Computed values

As measured, Ni2Ge (P63/mmc) has a = 3.96 Å (NiAs type). We ran r2SCAN meta-GGA on Ni2Ge [P63/mmc] and found that its unit-cell edge length a is 3.979 Å and its unit cell dimension c is 5.035 Å.
We ran r2SCAN meta-GGA on TaMo4CN4 [P3m1] and found that its unit-cell edge length a is 2.893 Å and its unit cell dimension c is 14.17 Å.
We ran r2SCAN meta-GGA on a Ge atom occupying an Ag lattice site (Ge_Ag) in delafossite silver aluminium oxide [R-3m, rhombohedral] (14.3% Ge doping) and found that its unit-cell edge length a is 2.869 Å, its unit cell dimension c is 18.48 Å, its mean distance between the dopant and its 2 nearest neighbours is 2.131 Å and its atomic volume change ΔΩ/Ω0 is -0.166 %.
We ran HSE06 hybrid DFT on LaOH [R-3m, rhombohedral] and found that its unit-cell edge length a is 4.027 Å, its unit cell dimension c is 20.01 Å, its theoretical density is 5.529 g/cm3, its mean nearest-neighbour (NN) spacing is 2.452 Å and its minimum nearest-neighbour distance is 2.401 Å.
We ran DFT (PBEsol) on Ca substituting for Sr in Ba3SrPt [R-3m] (1 in 7) and found that its unit-cell edge length a is 8.770 Å, its unit cell dimension c is 10.72 Å, its mean distance between the dopant and its 12 nearest neighbours is 4.346 Å and its atomic volume change ΔΩ/Ω0 is -0.304 %.
When Hf substituting for Zr in ZrTiVN3 [P3m1] (1 in 4) is calculated with r2SCAN meta-GGA (remark: doubtful: the cells may differ in a second way, such as a distortion that only some of them made, so their differences needn't come from the stated change), the unit-cell edge length a is 3.065 Å, the unit cell dimension c is 7.422 Å, the mean distance between the dopant and its 6 nearest neighbours is 2.210 Å and the atomic volume change ΔΩ/Ω0 is -0.108 %.
We ran r2SCAN meta-GGA on Ta₄VC₄ [I4/m, tetragonal] and found that its unit-cell edge length a is 6.897 Å, its unit cell dimension c is 4.459 Å, its theoretical density is 12.88 g/cm3, its mean nearest-neighbour (NN) spacing is 2.102 Å and its average distance d_avg from V to the 4 nearest atoms is 2.129 Å.
When rhombohedral KNbO3 [R3m] is calculated with r2SCAN meta-GGA, the unit-cell edge length a is 5.680 Å and the unit cell dimension c is 6.986 Å.
We ran r2SCAN meta-GGA on a Sr atom occupying a Ba lattice site (Sr_Ba) (site 2 of 2) in Ba₃Fe₂AlO₉ [P-3m1, trigonal] (1 out of 9) and found that its unit-cell edge length a is 5.550 Å, its unit cell dimension c is 6.815 Å, its mean distance between the dopant and its 12 nearest neighbours is 2.725 Å and its atomic volume change ΔΩ/Ω0 is 1.126 %.
When a W atom occupying a Sc lattice site (W_Sc) in Sc₂NO [R-3m, rhombohedral] (1 out of 26) is calculated with r2SCAN meta-GGA, the unit-cell edge length a is 3.152 Å, the unit cell dimension c is 15.52 Å, the mean distance between the dopant and its 6 nearest neighbours is 2.258 Å and the atomic volume change ΔΩ/Ω0 is -0.390 %.
When Ir₄AgCu [Amm2, orthorhombic] is calculated with r2SCAN meta-GGA, the unit-cell edge length a is 4.491 Å, the b-axis length is 8.037 Å, the unit cell dimension c is 4.752 Å, the theoretical density is 18.21 g/cm3, the mean nearest-neighbour (NN) spacing is 2.628 Å and the average distance d_avg from Ag to the 12 nearest atoms is 2.742 Å.
We ran r²SCAN+D3(BJ) on TiSnS₂Se₂ [P3m1, trigonal] and found that its unit-cell edge length a is 3.625 Å and its unit cell dimension c is 24.09 Å.